DFT results

| compound | system | theory | remark | shortest bond length F-Hf (to the surface) [Å] | longest bond length F-Hf (to the surface) [Å] | height above the adsorbate-free surface's top heavy atom [Å] |
|---|---|---|---|---|---|---|
| clean (-111)-oriented monoclinic HfO₂ surface | F atom (bonded to 2 Hf of the surface) of the adsorbed product of the step WF6 → WF5* + F*, coverage 0.76 per nm² | r2SCAN+rVV10 | the product may have lower forms | 2.07 | 2.50 | 0.2 |